DFT results

* orthorhombic BiMg2MnO6 in Cmcm, No. 63: r2SCAN+U unsigned quadrupole coupling constant (QCC) of Mg 8.15 MHz, highest NQR transition frequency for Mg 2.36 MHz, zz component of the Mn electric-field-gradient tensor in its principal axis system -0.72 ×10²¹ V/m², asymmetry parameter η of the Mn EFG tensor 0.38, unsigned quadrupole coupling constant (QCC) of Mn 5.78 MHz, highest NQR transition frequency for Mn 1.69 MHz
* rhombohedral LaScSe2 in R3m, No. 160: r²SCAN unsigned quadrupole coupling constant (QCC) of Sc 3.83 MHz, highest NQR transition frequency for Sc 0.821 MHz
* monoclinic BaPt2BiAs in P21/m, No. 11: r²SCAN unsigned quadrupole coupling constant (QCC) of Bi 447 MHz, highest NQR transition frequency for Bi 72.8 MHz, zz component of the As electric-field-gradient tensor in its principal axis system 4.65 ×10²¹ V/m², asymmetry parameter η of the As EFG tensor 0.43, unsigned quadrupole coupling constant (QCC) of As 35.0 MHz, highest NQR transition frequency for As 18.0 MHz
* orthorhombic LaCuGa2 in Cmmm, No. 65: r²SCAN unsigned quadrupole coupling constant (QCC) of Cu 6.35 MHz, highest NQR transition frequency for Cu 3.18 MHz
* rhombohedral Mn2GaCr3Se8 in R-3m, No. 166: r²SCAN unsigned quadrupole coupling constant (QCC) of Ga 1.05 MHz, highest NQR transition frequency for Ga 0.524 MHz, zz component of the Cr electric-field-gradient tensor in its principal axis system -1.03 ×10²¹ V/m², asymmetry parameter η of the Cr EFG tensor 0.55, unsigned quadrupole coupling constant (QCC) of Cr 3.75 MHz, highest NQR transition frequency for Cr 1.97 MHz
* triclinic C13H20ClGaN2O2 in P-1, No. 2: r2SCAN+rVV10 unsigned quadrupole coupling constant (QCC) of Cl 28.2 MHz, highest NQR transition frequency for Cl 14.2 MHz
* monoclinic Zr2Cr3Mn in C2/m, No. 12: r²SCAN unsigned quadrupole coupling constant (QCC) of Mn 23.7 MHz, highest NQR transition frequency for Mn 6.71 MHz
* monoclinic Gd2SCl4 in C2/c, No. 15: r²SCAN unsigned quadrupole coupling constant (QCC) of S 2.93 MHz, highest NQR transition frequency for S 1.48 MHz
* tetragonal Ca2NiZn7 in P-4m2, No. 115: r²SCAN unsigned quadrupole coupling constant (QCC) of Ni 4.63 MHz, highest NQR transition frequency for Ni 2.32 MHz
* monoclinic Bi2Cu(SeO3)4 in P21/c, No. 14: r2SCAN+U unsigned quadrupole coupling constant (QCC) of Cu 49.0 MHz, highest NQR transition frequency for Cu 24.6 MHz
* orthorhombic LuInO3 in Pnma, No. 62: r²SCAN unsigned quadrupole coupling constant (QCC) of In 149 MHz, highest NQR transition frequency for In 24.4 MHz
* Cs2Sr2PuO6 in C2/m: r2SCAN+U unsigned quadrupole coupling constant (QCC) of Sr 68.0 MHz, highest NQR transition frequency for Sr 11.3 MHz